Calculated properties

| crystal | symmetry | system | theory | result |
|---|---|---|---|---|
| Au3Sn | Imm2 | - | v2-sregTM | optical reflectance for 589 nm light 74.09 %; optical constant n at 589 nm 1.896; extinction coefficient κ (λ = 589 nm) 4.571; optical constant n at 193 nm 1.283; extinction coefficient κ (λ = 193 nm) 1.729 |
| FeRuSi4 | P4/mmm | 1 + 1 superlattice | rMS-RPBEl | optical reflectance for 589 nm light 43.05 %; optical constant n at 589 nm 3.942; extinction coefficient κ (λ = 589 nm) 1.807; optical constant n at 193 nm 2.529; extinction coefficient κ (λ = 193 nm) 2.994 |
| Ag3Mg3Pt2 | R-3m, no. 166 | 1/1 SL | DFT-r2SCAN | optical reflectance for 589 nm light 61.45 %; optical constant n at 589 nm 1.978; extinction coefficient κ (λ = 589 nm) 3.414; extinction coefficient κ (λ = 193 nm) 1.476 |
| NiPdPtTa | P4/mmm, no. 123 | 2/2 SL | DFT-r2SCAN | optical reflectance for 589 nm light 55.22 %; optical constant n at 589 nm 4.984; extinction coefficient κ (λ = 589 nm) 2.952; optical constant n at 193 nm 1.309; extinction coefficient κ (λ = 193 nm) 2.295 |
| NiPt2Ta | I4/mmm, no. 139 | - | WC | optical reflectance for 589 nm light 55.74 %; optical constant n at 589 nm 5.232; extinction coefficient κ (λ = 589 nm) 2.906; optical constant n at 193 nm 1.363; extinction coefficient κ (λ = 193 nm) 2.097 |
| Mg3S4Zn | P-43m, no. 215 | - | evGW@r2SCAN | optical reflectance for 589 nm light 10.84 %; optical constant n at 589 nm 1.981; extinction coefficient κ (λ = 589 nm) 0.000; optical constant n at 193 nm 2.684; extinction coefficient κ (λ = 193 nm) 0.300 |
| AuCd2Co2RhTa2 | P-4m2, no. 115 | 2/2 SL | DFT-PBEsol | optical reflectance for 589 nm light 56.18 %; optical constant n at 589 nm 3.746; extinction coefficient κ (λ = 589 nm) 3.416; optical constant n at 193 nm 1.540; extinction coefficient κ (λ = 193 nm) 2.001 |